Simulation summary

- Mg2ZnO3 [P3m1], -2.4% biaxial strain in the (0001) plane, other dimensions held: mBJ hole eff. mass (directional harmonic avg.) 1.449 m₀
- KAg$_{3}$O$_{2}$ [#164]: GGA-PBEsol hole eff. mass (directional harmonic avg.) 0.750 m₀
- ScGaN$_{2}$ [#156], pressure: 5 GPa: GGA-PBEsol hole eff. mass (directional harmonic avg.) 2.199 m₀, Voigt–Reuss–Hill shear modulus 55.90 GPa, E$_{Hill}$ 151.6 GPa, elastic modulus C$_{11}$ 279.2 GPa, elastic modulus C$_{12}$ 142.7 GPa
- InLi$_{7}$O$_{4}$ [#12]: GGA-PBE hole eff. mass (directional harmonic avg.) 3.123 m₀, Voigt–Reuss–Hill shear modulus 10.58 GPa, E$_{Hill}$ 29.18 GPa, ν$_{VRH}$ 0.379, v$_{L}$ (polycrystal) 4.766 km/s
- LaYTaNbO8 [P2], +0.75% biaxial strain in the (001) plane: GGA-PBEsol hole eff. mass (directional harmonic avg.) 1.797 m₀, strain energy E$_{s}$ 0.910 meV/atom, mean in-plane stress σ$_{∥}$ (positive = tensile) 1.776 GPa
- PbSeO$_{3}$, nanosheet: r2SCAN+SOC hole eff. mass (directional harmonic avg.) 2.080 m₀
- GaAlO$_{3}$ [#8], (010) biaxial strain, ε = -2%: LDA (remark: doubtful) hole eff. mass (directional harmonic avg.) 4.073 m₀
- Ga$_{2}$Al$_{2}$GeO$_{8}$ [#12], under uniaxial strain of +1% in the [010] direction, other dimensions fixed: r2SCAN+rVV10 hole eff. mass (directional harmonic avg.) 2.940 m₀
- Sr$_{3}$HfZr$_{2}$O$_{9}$ [#123]: revTPSS (remark: doubtful) hole eff. mass (directional harmonic avg.) 1.224 m₀
- Mg2SSe [P4/mmm], +1.5% uniaxial strain along [110]: r²SCAN hole eff. mass (directional harmonic avg.) 0.449 m₀, strain energy E$_{s}$ 1.449 meV/atom, σ$_{uniaxial}$ (tensile > 0) 1.637 GPa
- In4TeSe2S [P3m1]: PBE+D3(BJ) (remark: doubtful: the gap is so narrow that the bands may be inverted) hole eff. mass (directional harmonic avg.) 0.162 m₀
- NaLaHf$_{2}$O$_{6}$ [#121], [001] axis strained uniaxially by +1%: GGA-PBEsol hole eff. mass (directional harmonic avg.) 1.148 m₀, strain energy E$_{s}$ 1.181 meV/atom, σ$_{uniaxial}$ (tensile > 0) 3.010 GPa
- Mg$_{3}$P$_{2}$ [#164]: r2SCAN+D3(BJ) hole eff. mass (directional harmonic avg.) 0.355 m₀, Voigt–Reuss–Hill shear modulus 34.01 GPa, E$_{Hill}$ 87.75 GPa, elastic modulus C$_{11}$ 132.0 GPa, elastic modulus C$_{12}$ 60.48 GPa
- Al$_{4}$P$_{3}$As [#115], (001) biaxial strain, ε = +0.75%: LDA+SOC hole eff. mass (directional harmonic avg.) 0.301 m₀
- TlInClBr [P4mm], -1% uniaxial strain along [001]: GGA-PBE hole eff. mass (directional harmonic avg.) 0.428 m₀, strain energy E$_{s}$ 0.166 meV/atom, σ$_{uniaxial}$ (tensile > 0) -0.172 GPa
- BiPS4 [Cmcm]: r²SCAN hole eff. mass (directional harmonic avg.) 1.250 m₀
- monoclinic HfO$_{2}$: WC (remark: doubtful) hole eff. mass (directional harmonic avg.) 2.552 m₀
- cubic double perovskite ScPb$_{2}$TaO$_{6}$: rSCAN hole eff. mass (directional harmonic avg.) 0.500 m₀
- Na4SSe [P4/mmm], +1% biaxial strain in the (001) plane: AM05 (remark: doubtful) hole eff. mass (directional harmonic avg.) 0.870 m₀
- KYSn$_{2}$O$_{6}$ [#123]: r²SCAN hole eff. mass (directional harmonic avg.) 1.617 m₀
- Pb$_{3}$ZrSn$_{2}$O$_{9}$ [#25], (001) biaxial strain, ε = -0.5%: GGA-PBEsol (remark: doubtful) hole eff. mass (directional harmonic avg.) 0.735 m₀
- ilmenite-type ZnSnO$_{3}$ [#148], (0001) biaxial strain, ε = +1%: LDA hole eff. mass (directional harmonic avg.) 2.842 m₀
- Na$_{3}$LiS$_{4}$ [#164]: LDA (remark: doubtful) hole eff. mass (directional harmonic avg.) 1.274 m₀
- Mg$_{3}$Al$_{2}$N$_{4}$ [#15]: r²SCAN hole eff. mass (directional harmonic avg.) 0.806 m₀
- h-BN [#194], (0001) biaxial strain, ε = -4.5%: r2SCAN+rVV10 (remark: doubtful) hole eff. mass (directional harmonic avg.) 0.941 m₀
- Ga6Al2TeSe7 [P3m1], +1% biaxial strain in the (10-10) plane, other dimensions held: r2SCAN+D3(BJ) hole eff. mass (directional harmonic avg.) 0.281 m₀, strain energy E$_{s}$ 0.939 meV/atom, mean in-plane stress σ$_{∥}$ (positive = tensile) 0.706 GPa
- BeZn$_{3}$Se$_{4}$ [#160], with the lattice vectors of BeZn$_{3}$S$_{4}$: GGA-PBEsol hole eff. mass (directional harmonic avg.) 0.301 m₀
- rutile-type CaBr$_{2}$, under uniaxial strain of +2% in the [110] direction, other dimensions fixed: rSCAN hole eff. mass (directional harmonic avg.) 1.650 m₀
- GeSi$_{3}$ [#8], [100] axis strained uniaxially by +1.5%: LDA hole eff. mass (directional harmonic avg.) 0.173 m₀
- NaLi$_{3}$H$_{4}$ [#47], (100) biaxial strain, ε = +1.5%: GGA-PBE hole eff. mass (directional harmonic avg.) 0.676 m₀, strain energy E$_{s}$ 0.879 meV/atom, mean in-plane stress σ$_{∥}$ (positive = tensile) 1.242 GPa
- In2LaO6P [P-3m1]: WC hole eff. mass (directional harmonic avg.) 2.719 m₀
- InGaAl2O6 [R3], -0.75% biaxial strain in the (0001) plane: GGA-PBEsol (remark: doubtful) hole eff. mass (directional harmonic avg.) 1.786 m₀